DFT results

PbSi5C6 (P-4m2)
functional: r²SCAN
remark: doubtful
mh* (harmonic average over directions): 0.841 m_e

PbTaNbO6 (Cm)
functional: PBEsol
mh* (harmonic average over directions): 0.723 m_e
Hill shear modulus: 45.25 GPa
Young's modulus (Voigt–Reuss–Hill average): 117.2 GPa
Γ-point frequency of the computational cell's topmost phonon branch: 820.2 1/cm
mixing enthalpy with respect to C2/m PbNb2O6 and C2/m PbTa2O6: -0.953 meV atom⁻¹
νH: 0.295

BaTl2Se4 (Cccm)
functional: PBEsol
mh* (harmonic average over directions): 0.944 m_e
Hill shear modulus: 12.88 GPa
Young's modulus (Voigt–Reuss–Hill average): 33.42 GPa
νH: 0.298
isotropic aggregate VP: 2.618 km s⁻¹

NaAl2S3I (Cm)
functional: LDA
remark: doubtful
mh* (harmonic average over directions): 0.739 m_e

ScBiSb2Se2Te4 (Pm)
functional: rVV10
remark: doubtful
mh* (harmonic average over directions): 0.201 m_e

Li2ThGeSeS3 (Pm)
functional: PBEsol
mh* (harmonic average over directions): 0.356 m_e
Γ-point frequency of the computational cell's topmost phonon branch: 302.0 1/cm

Sr3P2 (C2/m)
functional: BLYP
mh* (harmonic average over directions): 0.860 m_e

GaB2N2P (I-4m2)
functional: PBEsol
mh* (harmonic average over directions): 0.329 m_e
Hill shear modulus: 164.6 GPa
Young's modulus (Voigt–Reuss–Hill average): 393.2 GPa
elastic tensor component C11: 450.2 GPa
elastic tensor component C12: 38.41 GPa

ScInAl2N4 (P2/m)
functional: TM
remark: doubtful
mh* (harmonic average over directions): 0.561 m_e

CdZn2SeTe2 (P3m1)
functional: GLLB-SC
mh* (harmonic average over directions): 0.216 m_e

LaSc2InN4 (I4/mmm)
functional: r²SCAN
remark: doubtful
mh* (harmonic average over directions): 0.591 m_e

YScInN3 (Imm2)
functional: r²SCAN
remark: doubtful
mh* (harmonic average over directions): 0.625 m_e

BiSe2S3F (P1)
functional: r2SCAN+D3(BJ)
remark: doubtful: the gap is so narrow that the bands may be inverted
mh* (harmonic average over directions): 0.448 m_e

CsNa2TaS4 (I-42m)
functional: LDA
remark: doubtful
mh* (harmonic average over directions): 1.678 m_e

Hg2MgZn3S4Se2 (Pm)
functional: mBJ
mh* (harmonic average over directions): 0.471 m_e

CaMgH2N2 (Pnnm)
functional: r²SCAN
mh* (harmonic average over directions): 0.609 m_e
Γ-point frequency of the computational cell's topmost phonon branch: 3308 1/cm

BaSrAl4S4Se4 (C222)
functional: r²SCAN
mh* (harmonic average over directions): 0.845 m_e
Γ-point frequency of the computational cell's topmost phonon branch: 484.0 1/cm
mixing enthalpy with respect to Cccm BaAl2S2Se2 and Cccm SrAl2S2Se2: 2.509 meV atom⁻¹

Be3Cd3SeTe5 (P3m1)
functional: PBEsol
mh* (harmonic average over directions): 0.297 m_e
Hill shear modulus: 19.21 GPa
Young's modulus (Voigt–Reuss–Hill average): 50.85 GPa
elastic tensor component C11: 67.84 GPa
elastic tensor component C12: 34.05 GPa

Y2H2O2SeS (Pm)
functional: mBEEF
remark: doubtful
mh* (harmonic average over directions): 1.073 m_e

YHSSe (P2_1/m)
functional: PBEsol
mh* (harmonic average over directions): 0.507 m_e
Γ-point frequency of the computational cell's topmost phonon branch: 2551 1/cm

K2Ag2TiS4 (C222)
functional: r²SCAN
mh* (harmonic average over directions): 0.800 m_e

SrAg2S2 (P-3m1)
functional: WC
mh* (harmonic average over directions): 0.316 m_e

Na2PbGeTe2Se2 (Fmm2)
functional: r2SCAN+rVV10
mh* (harmonic average over directions): 0.422 m_e
mixing enthalpy with respect to Cm Na2PbGeSe4 and Cm Na2PbGeTe4: -1.062 meV atom⁻¹

Cd3MgS3Te (R3m)
functional: r²SCAN
mh* (harmonic average over directions): 0.409 m_e